Calculations on monoclinic Co2PtFe8 [C2/m, monoclinic] with r2SCAN yield a density of states within about 0.4 eV of the Fermi level of 0.447 states/eV per atom, a spin polarisation near the Fermi level of -42.41 % and a largest spin moment on one atom of 2.977 μB.

With optPBE-vdW, we obtain for SrCoPdO6 [P-31m] (-1% uniaxial strain along [0001]) (remark: doubtful: a missing or small moment may come from starting with too little spin, or none) a density of states within about 0.4 eV of the Fermi level of 0.698 states/eV per atom and a spin polarisation near the Fermi level of -19.83 %.

With r2SCAN, we obtain for W4BC [P2/c] (+1.5% biaxial strain in the (100) plane, other dimensions held) a density of states within about 0.4 eV of the Fermi level of 0.433 states/eV per atom, an energy relative to the unstrained cell of 12.29 meV/atom and a mean in-plane stress, positive in tension of 10.11 GPa.

Calculations on monoclinic HfSnPt2S8 [P2/m, monoclinic] (+2% equibiaxial strain in (001)) with rVV10 yield a density of states within about 0.4 eV of the Fermi level of 0.211 states/eV per atom, an energy relative to the unstrained cell of 8.287 meV/atom and a mean in-plane stress, positive in tension of 3.150 GPa.

With LDA (VWN), we obtain for cubic IrS2 [Pa-3, cubic] a density of states within about 0.4 eV of the Fermi level of 0.687 states/eV per atom.

With HSE06, we obtain for orthorhombic La3Pd4Si4 [Immm, orthorhombic] a density of states within about 0.4 eV of the Fermi level of 0.512 states/eV per atom.

With PBEsol, we obtain for Fe9CoPt2 [C2/m] (+4.5% biaxial strain in the (001) plane, other dimensions held) a density of states within about 0.4 eV of the Fermi level of 0.838 states/eV per atom, a spin polarisation near the Fermi level of -58.90 %, a largest spin moment on one atom of 2.841 μB, an energy relative to the unstrained cell of 62.72 meV/atom and a mean in-plane stress, positive in tension of 16.65 GPa.

With optB88-vdW, we obtain for orthorhombic Pd2P [Cmc21, orthorhombic] a density of states within about 0.4 eV of the Fermi level of 0.365 states/eV per atom.